First-principles data

Sb2SSeTe (space group R3m), +0.75% biaxial strain in the (0001) plane
functional: GW (G0W0 from PBE)
calculated band gap: 0.57 eV

trigonal Hf2S2SeTe (space group P3m1), +2.4% equibiaxial strain in (0001)
functional: LDA
calculated band gap: 0.00 eV

rhombohedral In5PAs2Sb2 (space group R3m), at 1 GPa
functional: PBE+D3(BJ)
calculated band gap: 0.00 eV

orthorhombic ZnPbF4 (space group Cmmm), at the lattice parameters of CdZnF4
functional: PBE
calculated band gap: 3.14 eV

β-GaN, +1.5% equibiaxial strain in (001)
functional: HSE06@PBE
calculated band gap: 2.56 eV
expt.: unstrained GaN (zincblende, F-43m): band gap 3.3 eV (direct)

MoCoZn2 (space group P4/mmm), +2.25% shear strain between [001] and [110]
functional: RPBE
calculated band gap: 0.00 eV

ScAlN2 (space group P3m1)
functional: PBEsol
calculated band gap: 3.12 eV

GeSb2Te4, two-dimensional (2D) nanosheet, under an in-plane biaxial strain of -1%
functional: HSE06
calculated band gap: 0.59 eV